{"formula": "gas-phase reaction TaH → Ta + H", "xc": "ωB97M-V//PBE0-D3(BJ)", "remark": "not checked against measurements; spin-orbit coupling is treated only roughly; a ground state's spin is unsure", "bond dissociation energy at 298 K (as an enthalpy) [kJ mol⁻¹]": 219.3, "Gibbs free energy of reaction at 298 K and 1 bar [kJ mol⁻¹]": 195, "Gibbs free energy of reaction at 500 K and 1 bar [kJ mol⁻¹]": 178, "Gibbs free energy of reaction at 700 K and 1 bar [kJ mol⁻¹]": 160}
{"formula": "the gas-phase reaction Co(MeCp)(cod) → Co(cod) + MeCp", "case": "cod: 1,5-cyclooctadiene", "xc": "ωB97M-V//PBE0-D3(BJ)", "remark": "not checked against measurements; unsure, as CCSD(T) disagrees; spin-contaminated", "bond dissociation energy at 298 K (as an enthalpy) [kJ mol⁻¹]": 376.4, "Gibbs free energy of reaction at 298 K and 1 bar [kJ mol⁻¹]": 310, "Gibbs free energy of reaction at 500 K and 1 bar [kJ mol⁻¹]": 264, "Gibbs free energy of reaction at 700 K and 1 bar [kJ mol⁻¹]": 219}
{"formula": "the gas-phase reaction Ti(NMe2)3(OSiMe3) → Ti(NMe2)3 + OSiMe3", "xc": "PBE0-D3(BJ)", "remark": "not checked against measurements", "bond dissociation energy at 298 K (as an enthalpy) [kJ mol⁻¹]": 501.5, "ΔS of reaction at T = 298 K and p = 1 bar [J/(mol K)]": 181}
{"formula": "gas-phase reaction Si2Cl6 → Si(SiCl3)Cl2 + Cl", "xc": "ωB97M-V//PBE0-D3(BJ)", "bond dissociation energy at 298 K (as an enthalpy) [kJ mol⁻¹]": 452.7, "Gibbs free energy of reaction at 298 K and 1 bar [kJ mol⁻¹]": 406, "Gibbs free energy of reaction at 500 K and 1 bar [kJ mol⁻¹]": 373, "Gibbs free energy of reaction at 700 K and 1 bar [kJ mol⁻¹]": 341}